Simulation summary

| compound | system | method | remark | result |
|---|---|---|---|---|
| a-HfO₂ with a surface OH coverage of 6.7 per nm² | HfCl4 adsorbed on a full inhibitor layer of pinacolborane (bound by HBpin + H* → BC6H12O2* + H2; 3.3 per nm²), 1.19 nm² supercell, gas pressure 10 Pa | transition-state theory on ωB97M-V//r²SCAN+rVV10 | not checked against measurements; one patch of a glass that a learned potential made; with estimated vibrations | log10(equilibrium coverage) of the molecularly adsorbed species at 250 °C, as a fraction of sites and with reactions neglected -8.6 |
| pristine Cu(111) | reaction Ru(tmm)(CO)3 → Ru(tmm)(CO)2* + CO* (Ru(tmm)(CO)3 = tricarbonyl(trimethylenemethane)ruthenium) at a full inhibitor layer of benzenethiol (bound by PhSH → C6H5S* + ½ H2; 5.4 per nm²), less one molecule per cell,, 1.48 nm² supercell, gas pressure 10 Pa | transition-state theory on rev-vdW-DF2//r²SCAN+rVV10 | not checked against measurements; a higher saddle may lie on the way; a lower path may exist; the inhibitors move aside, over an unknown barrier; with estimated vibrations | common logarithm of the forward reaction rate coefficient (per second, from the adsorbed state) at 250 °C -25.5 |
| methylated amorphous SiO2 (a model of SiOCH), with 2.8 Si-CH3 and 1.4 OH per nm² | dicarbonyl(cyclopentadienyl)cobalt adsorbed on a full inhibitor layer of acetic acid (bound by AcOH + OH* → C2H3O2* + H2O; 0.7 per nm²), 1.45 nm² cell, gas at 10 Pa | transition-state theory on ωB97M-V//r²SCAN+rVV10 | not checked against measurements; one patch of a glass that a learned potential made; the slab may have a lower form; with estimated vibrations | log10(equilibrium coverage) of the molecularly adsorbed species at 250 °C, as a fraction of sites and with reactions neglected -6.1 |
| pristine W(110) | reaction MoO2Br2 → MoO2Br* + Br* at a full inhibitor layer of bis(dimethylamino)dimethylsilane (bound by SiMe2(NMe2)2 → SiC4H12N* + C2H6N*; 1.3 per nm²), less one molecule per cell,, lateral cell area: 1.48 nm² | optB88-vdW//r²SCAN+rVV10 | not checked against measurements; other bonds change too | adsorbed-product state energy with respect to the isolated reactants -4.68 eV |
| Ru(0001)-(2×2)-O (0.25 ML, hcp sites) | reaction HfCl4 → HfCl3* + Cl* at a full inhibitor layer of butanethiol (bound by BuSH → C4H9S* + ½ H2; 5.7 per nm²), lateral cell area: 1.76 nm² | r²SCAN+rVV10 | not checked against measurements; the inhibitors move aside, over an unknown barrier; the top may be a constrained point on the way into the layer | energy of the transition state with respect to the separated reactants 1.67 eV; energy barrier with respect to the adsorbed state 2.02 eV; ΔE‡ shift of the TS level by the inhibitor (inhibited − uninhibited, best site on each) 3.97 eV |
| bare (100) face of TiN | reaction [C7H5O2]* + Ru(tmm)(CO)3 → [C7H5O2]Ru(tmm)(CO)2* + CO (Ru(tmm)(CO)3 = tricarbonyl(trimethylenemethane)ruthenium) at a full inhibitor layer of benzoic acid (bound by PhCOOH → C7H5O2* + ½ H2; 5.6 per nm²), less one molecule per cell,, 1.78 nm² supercell, gas pressure 10 Pa | transition-state theory on optB88-vdW//r²SCAN+rVV10 | not checked against measurements; from a constrained structure, not a true saddle; with estimated vibrations | common logarithm of the forward reaction rate coefficient (per second, from the adsorbed state) at 250 °C -58.6 |
| a-Al₂O₃ with a surface OH coverage of 7.2 per nm² | diethylzinc adsorbed on a full inhibitor layer of aniline (bound by aniline + OH* → C6H6N* + H2O; 4.5 per nm²), less one molecule per cell,, lateral cell area: 1.11 nm² | transition-state theory on HSE06-D3(BJ)//r²SCAN+rVV10 | not checked against measurements; crowded by its periodic images; one patch of a glass that a learned potential made; the slab has a lower form; with estimated vibrations | Arrhenius desorption activation energy of the intact molecule at 250 °C 0.52 eV; log10 of the molecular desorption rate constant in s⁻¹ at 150 °C 10.8; log10 of the molecular desorption rate constant in s⁻¹ at 250 °C 12.0; log10 of the molecular desorption rate constant in s⁻¹ at 350 °C 12.8 |